Calculated properties

Crystal	Symmetry	Case	Theory	Remark	E_f [eV/atom]
KBiSn2O6	P4/mmm	-	GGA-PBE	doubtful: it includes the strain energy of another functional's geometry	-1.44
ordered W0.75Mo0.25S2	P-6m2	-	GGA-PBE	doubtful: it includes the strain energy of another functional's geometry	-0.86
CuVS2	P-3m1	-	GGA-PBE	not the ground state	-0.56
GeCO4	C2	-	GGA-PBE	-	-1.26
ordered In0.5Al1.5O3	Cm	-	r²SCAN	-	-2.92
Cd4TeSeS2	Cm	-	MS2	doubtful: it includes the strain energy of another functional's geometry	-0.54
PdSe	P42/m	-	optB86b-vdW	doubtful: it includes the strain energy of another functional's geometry	-0.28
SrYCoO4	Cmmm	Amm2-type order, 67% pairs of dissimilar atoms	PW91	doubtful: it includes the strain energy of another functional's geometry	-2.52